DFT results

Calculations on Ta-doped SnO2 (P42/mnm, 3.12% of Sn sites substituted, 8.6×10²⁰ cm⁻³) (periodically doped with neutral impurities, r2SCAN cell parameters from before doping, excluding SOC) with r2SCAN (remark: not checked against measurements) yield a Fermi level relative to the conduction band minimum in the rigid-band model of the undoped host with the same number of electrons of 1.115 eV and a density of states at the Fermi energy for a rigid-band model of the pristine host with equal electron density of 1.5e+21 per eV per cm³. With ωB97M-V//ωB97X-D3(BJ), we obtain for the gas-phase dissociative ionization e⁻ + GaHMeCl → GaHMe + Cl⁺ + 2 e⁻ (remark: not checked against measurements) a 0 K thermochemical limit for the reaction of 17.63 eV. Calculations on substitutional rhodium on the zinc site in zincite (ZnO) (N↑ − N↓ equivalent to 2 μB at q = +1 and 3 μB at q = 0) with HSE06 yield a donor level (0/+1) above Ev of 1.42 eV and a donor ionization energy (0/+1) of 1.12 eV. Calculations on the reaction Si-CH3 + HCl → Si-Cl + CH4 of one molecule with one Si-CH3 bond in low-k organosilicate glass (SiCOH) with a 2:3 CH3:Si ratio (Si27C18O45H54 supercell) (single site chosen for a low-energy transition state: bond length 1.84 Å, Si under attack with 3 O and 1 C neighbors, departing C with 3 H and 1 Si neighbors and angles to the bond of 109°, 112° and 112°) with rev-vdW-DF2 on r2SCAN+rVV10 geometries (remark: barely checked against measurements; the glass is a bond-switching model; probably about 0.2 eV too low, to judge by coupled cluster on molecules) yield an E(TS) − E(free molecule) − E(empty glass) of 1.28 eV and a ΔE‡ relative to the molecule's lowest minimum beside the bond of 1.64 eV. With r2SCAN+rVV10, we obtain for initially bare AlN(10-10), after replacing 4.3 N per nm² by 3 F each (0.93 nm² cell) (remark: a rebuilt layer, which a real surface needn't reach) a highest occupied state of the slab's upper half relative to the vacuum level of -7.46 eV and a LUMO level of the upper half of the slab relative to vacuum of -3.19 eV. Calculations on one B atom replacing one Si atom 3.1 Å under the Si-terminated (011) face of PtSi (axes chosen so that b < a < c) with RPBE on rescaled rev-vdW-DF2 geometries (remark: the same calculation in rev-vdW-DF2 missed its lab check on pure metals) yield a substitution energy of B for Si (B referenced to gas-phase BH3 minus 3/2 H2, Si to solid Si) of 0.47 eV and an energy of segregation from the corresponding site 5.1 Å deep to this site (negative if favorable) of -0.08 eV. With HISS + one-dimensional multiphonon theory with HSE06 coupling, we obtain for substitutional mercury on the zirconium site in monoclinic ZrO2 [P21/c, No. 14] (total spin moment of 0 μB in the 0 charge state and 1 μB in the -1 charge state, with a metastable structure in the -1 charge state) (remark: one charge is never the lowest (negative U); near or past the s-wave limit, so it only shows fast capture; such values missed their lab check badly, and real capture can be far faster) a direct nonradiative multiphonon electron capture cross section at T = 300 K, initial charge state 0 of 5.4e-14 cm². Calculations on the gas-phase reaction Mg(NiPr2)2 → MgH(NiPr2) + iPrN=CMe2 with PBE0-D3(BJ) (remark: not checked against measurements) yield a reaction enthalpy at 298 K of 137.3 kJ mol⁻¹ and an entropy of reaction at 298 K and 1 bar of 197 J/(mol K). With PBEsol + Boltzmann transport with a constant mean free path, we obtain for Ru7Sc4Ge6 [Im-3m, No. 229] (r2SCAN-relaxed structure) (remark: not checked against measurements) a three-axis average of the transverse orbital MR at a field-mean free path product of 100 T nm of 4.7 %, a three-axis average of the transverse orbital MR at a field-mean free path product of 1000 T nm of 90 %, an orbital contribution to the longitudinal magnetoresistance at Bλ = 100 T nm, averaged over x, y and z of 2.7 % and an orbital contribution to the longitudinal magnetoresistance at Bλ = 1000 T nm, averaged over x, y and z of 27 %. Calculations on the reaction Ru(C6H6)(chd)* → Ru(cyclo[CCHCHCHCHCH])(chd)* + H* on Ru(0001) precovered with 2.5 CN per nm² (1.59 nm² cell, chd: 1,3-cyclohexadiene) with r2SCAN+rVV10//rev-vdW-DF2 (remark: the same calculation in rev-vdW-DF2 missed its lab check on clean surfaces' barriers) yield an Ea from the adsorbed reactant of 0.81 eV and a reverse Ea relative to isolated adsorbed products of 3.70 eV. With r2SCAN on HSE06 geometries, we obtain for a pair made of substitutional carbon on the aluminum site and substitutional nitrogen on the oxygen site in sapphire (Al2O3) (charge -1, spin 1/2, about C1 symmetry, nucleus: Al with 5 O at 1.87 to 1.99 Å and 1 N at 2.01 Å, 2.87 Å from the atom with the most spin) (remark: this charge is never the stable one) an integrated spin magnetization in the atom's Voronoi volume of 0.013 electrons. With B2GP-PLYP-D3(BJ)//ωB97X-D3(BJ), we obtain for gaseous ZnMe(hmds) (name: (bis(trimethylsilyl)amido)(methyl)zinc) (remark: not checked against measurements) a vertical ionisation energy (VIE) of 8.44 eV and an adiabatic ionization potential of 7.97 eV.